Calculated properties

Task: estimate the HSE06 on r²SCAN geometries result for an H atom (neighbours Zn at 1.71 Å (which has 3 O), Zn at 1.77 Å (4 O); nearest O at 2.44 and 2.63 Å) with the most spin in its sphere at an O vacancy holding two H (charge +1; as two H on metals; the missing O was bonded to 2 In and 1 Zn; nearest metals Zn at 1.8 Å, In at 2.1 Å, In at 2.2 Å, In at 3.2 Å and In at 3.4 Å) in amorphous indium-zinc oxide (1:1 In:Zn) (remark: a learned potential made the glass; the structure isn't a minimum in HSE06; this form is never the stable one in HSE06).
Answer: one-third of the trace of the ¹H hyperfine tensor 694 MHz, principal value of A(¹H) with the smallest magnitude 691 MHz, principal value of A(¹H) with the second-largest magnitude 694 MHz and principal hyperfine parameter Aii of ¹H (largest in magnitude) 697 MHz

Task: estimate the r²SCAN + harmonic transition-state theory result for H migration by the interstitial mechanism in TaB2 in P6/mmm (no tunneling, in the fastest direction, within the (001) plane, under 1 bar of H2, as if the solution stayed dilute and no compound formed) (remark: not checked against measurements; the real crystal is probably full of vacancies, unlike this ideal one).
Answer: log10 permeability in atoms/(m·s) at 100 °C -23.5, log10 permeability in atoms/(m·s) at 400 °C -4.6 and log10 permeability in atoms/(m·s) at 800 °C 4.2

Task: estimate the r²SCAN+rVV10 result for COS on (1×1)-H/Ru(0001), H at fcc sites (adsorbed without dissociation, 0.99/nm²) (remark: partly dissociated, with a bond stretched by over 18%; at best metastable, as a reacted form is lower in r2SCAN+rVV10).
Answer: surface deformation energy 1.35 eV, adsorbate strain energy (distortion/interaction analysis) 2.61 eV, interaction energy between the distorted adsorbate and distorted surface -4.24 eV, adsorption energy contribution from nonlocal vdW correlation -0.35 eV, zero-point vibrational energy difference upon adsorption 0.01 eV and maximum harmonic frequency of the adsorbate 1786 cm^-1

Q: What does RPBE at r²SCAN's lattice give for C on Si's site next to F on O's site in alpha-quartz SiO2 in P3221 (charge +1, C1 symmetry, local vibrational mode: the 2nd highest of 4) (remark: its lab check passed, but had no case like this)?
A: The ν_harm is 1451 cm^-1.

Q: What does rev-vdW-DF2 give for Si2H6 on a (2×1)-O overlayer at threefold hollows on W(110), θ_O = 1/2 ML (coverage 0.88 per nm², reacted: split into Si2H5 (on W) and H (on W), 1 Si-H bond opened) (remark: not checked against measurements; other products may be lower)?
A: The reactive adsorption energy from the gas (negative if exothermic) is -1.98 eV.

Task: estimate the ωB97M-V//ωB97X-D3(BJ) result for the formation of RhH(SiH3)Cl3 from RhCl3 and SiH4 by gas-phase oxidative addition (remark: this method missed its lab check on activation energies; a ground state's spin is unsure).
Answer: singlet TS enthalpy at 298 K with respect to the isolated reactants (step 2 of 2) -45.2 kJ mol⁻¹

Task: estimate the HSE06 on r²SCAN geometries result for a Zn atom (bonded to 4 O at 1.95 to 2.08 Å) in low-density amorphous InGaZnO4 (5.24 g/cm³) (quenched structure 7, no defects) (remark: such values missed their lab check; a learned potential made the glass).
Answer: zinc-67 quadrupolar coupling C_Q 15.3 MHz

Q: What does r²SCAN+rVV10 give for the reaction Hf(py)2* + 4 F* → Hf vacancy + HfF4(py)2(g) (py = pyridine) at a top Hf atom (originally bonded to 6 F) on glassy HfF4 (periodic surface cell, 1.39 nm² in area) (remark: not checked against measurements; a state may be metastable; one site of one small amorphous model)?
A: The E_des of the etch product is 3.60 eV.

Q: What does LAK ΔSCF on r²SCAN geometries give for an O atom (neighbours Ga at 1.85 Å (which has 4 O), In at 2.10 Å (5 O), In at 2.17 Å (5 O); 2.63 Å from the defect) at an O vacancy holding one H (charge +1; as H on metal; the missing O was bonded to 2 In and 2 Zn; nearest metals Zn at 1.8 Å, Zn at 2.0 Å, In at 2.3 Å, In at 2.6 Å and Ga at 3.4 Å) in amorphous In-Ga-Zn-O (In:Ga:Zn = 2:1:1) (remark: not checked against measurements; a learned potential made the glass; without the cell's charged background, about 0.2 eV higher per unit of positive charge)?
A: The O 1s chemical shift in binding energy, referenced to the average of all O sites in the defect-free film is 0.66 eV.

Q: What does rev-vdW-DF2//r²SCAN+rVV10 give for the reaction HCl(g) → HCl(surface, split or whole) on initially bare HfO2(-111) (monoclinic phase) + 5.3 HCl/nm² adsorbed (periodic surface cell, 1.31 nm² in area) (remark: not checked against measurements; a rebuilt layer, which a real surface needn't reach)?
A: The integral reaction energy at this coverage, averaged from zero coverage is -1.48 eV and the avg. reaction energy, initial coverage 3.1 nm⁻², final coverage as stated is -1.16 eV.

Q: What does a collision-limit estimate on r²SCAN-D4//PBE0-D3(BJ) give for the gas-phase reaction Rh(EtCp)(cod) → Rh(EtCp) + cod (cod: 1,5-cyclooctadiene) (remark: not checked against measurements)?
A: The log10(k∞,max/s⁻¹) at 200 °C is -20.6, the log10(k∞,max/s⁻¹) at 300 °C is -13.2 and the log10(k∞,max/s⁻¹) at 400 °C is -8.0.

Q: What does CCSD(T)//ωB97X-D3(BJ) give for the gas-phase reaction HCl + cyclo[OSiH2OSiH2] → HOSiH2OSiH2Cl (second reactant: a molecular model of a siloxane ring of two Si; surface modeled: silica) (remark: not checked against measurements; part of the path wasn't followed, so the barrier may be higher)?
A: The enthalpy of activation at 298 K (singlet pathway, from separated reactants) is 44.7 kJ mol⁻¹.

Q: What does r²SCAN+rVV10//rev-vdW-DF2 give for TaCl4* on the N-terminated ε-TaN(10-11) surface (remark: the same calculation in rev-vdW-DF2 missed its lab check)?
A: The adsorbate binding energy (negative = attractive) is -5.41 eV and the reaction energy of formation from solid tantalum, gaseous HCl and gaseous H2 is -7.96 eV.

Task: estimate the harmonic transition-state theory on optB88-vdW//rev-vdW-DF2 result for the reaction Al(CH3CH(CH2)CH3)(Me-amd)* → Al(CH3CH(CH2)CH3)* + Me-amd* on Al/Co-terminated CoAl(110) (Me-amd: N,N'-dimethylacetamidinate) (remark: the same calculation in rev-vdW-DF2 missed its lab check on barriers).
Answer: log10 of the rate constant of the forward reaction in s⁻¹ at 200 °C 8.9, log10 of the rate constant of the forward reaction in s⁻¹ at 300 °C 9.4, log10 of the rate constant of the forward reaction in s⁻¹ at 400 °C 9.7 and base-10 logarithm of the per-site reverse rate constant in s⁻¹ at 300 °C and unit coverages 9.5

Task: estimate the RPBE on r²SCAN geometries result for Li migration by the vacancy mechanism in NiAl in Pm-3m (on Ni's site, paired with a vacancy of Ni, rich limits set by the pure elements or spontaneous vacancies, ignoring other compounds) (remark: the same calculation in r2SCAN missed its lab check; an upper bound; diffusion in real samples may be far faster).
Answer: Ea for diffusion, equilibrium cv, Ni-rich 3.45 eV and Ea for diffusion, equilibrium cv, Al-rich 2.41 eV

Q: What does r²SCAN+rVV10 give for a vacuum-separated Hf0.5Zr0.5O2 (011) slab containing 12 cation planes and constructed from the non-centrosymmetric orthorhombic structure (space group Pca2_1) (c-axis polarization, alternating hafnium and zirconium planes, uptake of 3 H2O per face, negative face gaining 1 H⁺ from the positive face, both per 37 Å² cell) (remark: not checked against measurements)?
A: The cation interlayer distance d_1,2, counted from the positive polar face is 1.648 Å, the cation interlayer distance d_2,3, counted from the positive polar face is 1.850 Å, the cation interlayer distance d_3,4, counted from the positive polar face is 1.758 Å, the cation interlayer distance d_4,5, counted from the positive polar face is 1.801 Å, the cation interlayer distance d_5,6, counted from the positive polar face is 1.771 Å and the cation interlayer distance d_6,7, counted from the positive polar face is 1.797 Å.

Q: What does HSE06 on r²SCAN+rVV10 geometries give for (Ca, Mo) co-doped monoclinic HfO2 (P21/c) with 6.25% Ca and 6.25% Mo on the cation sites (stress-free, Hf28Ca2Mo2O64 SQS supercell, one configuration) (remark: not checked against measurements)?
A: The offset of the highest occupied level from that of the polar Pca2_1 phase, aligned at the anions is 0.01 eV and the CBM relative to the polar Pca21 phase's CBM, anion-aligned is -0.12 eV.

Task: estimate the r²SCAN with HSE06 band edges result for Bi on Al's site in 2H-AlN (with the pure elements as reservoirs) (remark: not checked against measurements).
Answer: E_form (EF at midgap) 7.73 eV and favored charge state for the Fermi level at the gap center 0.00 e

Q: What does r²SCAN+rVV10 give for (benzene)(1,3-cyclohexadiene)ruthenium adsorbed on bare α-MoO3(010) (adsorbed without dissociation, 0.77/nm²) (remark: the program warned about an electronic state; the gap nearly closes, so it's sensitive to the cell and method)?
A: The sum of the net atomic Bader charges over the adsorbate is 0.96 e, the ΔE_vac on adsorption is -3.01 eV and the unsigned net spin moment of the adsorbate by Hirshfeld population analysis is 1.00 μB.

Task: estimate the ωB97M-V//ωB97X-D3(BJ) result for gaseous WOBr3⁺ (cation of: tribromooxotungsten).
Answer: spin multiplicity of the ground state 1

Q: What does LAK on r²SCAN geometries give for an In atom (neighbours O at 2.12, 2.15, 2.30, 2.31, 2.39 and 2.58 Å; H at 1.84 Å; nearest metal In at 3.14 Å; 1.84 Å from the defect) at interstitial H (charge -1; as H on metal; nearest metals In at 1.8 Å, In at 2.0 Å, In at 2.2 Å, In at 3.0 Å and In at 3.4 Å) in In2O3 in the amorphous phase (remark: such values missed their lab check, which had only other elements; a learned potential made the glass; usually not the lowest form at this charge; includes a lasting rearrangement of the glass; the sign means little, as η is near 1)?
A: The ¹¹⁵In nuclear quadrupole coupling constant (C_Q) is 221 MHz and the quadrupolar asymmetry parameter ηQ is 0.97.

Task: estimate the ωB97X-D3(BJ) result for gaseous Zr(CH2SiMe3)Cl3⁺ (doublet, rearranged, cation of: trichloro(trimethylsilylmethyl)zirconium).
Answer: E_ZPE 3.834 eV

Q: What does r²SCAN+rVV10 give for the chromium interstitial (Cr_i) in GaSb-I?
A: The net atomic charge of Cr from Bader analysis, defect charge state +1 is 0.72 e.

Q: What does ωB97M-V//PBE0-D3(BJ) give for the gas-phase reaction Ga(NEtMe)3 → Ga(NHMe)(NEtMe)2 + C2H4 (remark: not checked against measurements)?
A: The ΔH(298 K) of reaction is 77.5 kJ mol⁻¹, the ΔG_rxn at 298 K and 1 bar is 25 kJ mol⁻¹, the ΔG_rxn at 500 K and 1 bar is -11 kJ mol⁻¹ and the ΔG_rxn at 700 K and 1 bar is -47 kJ mol⁻¹.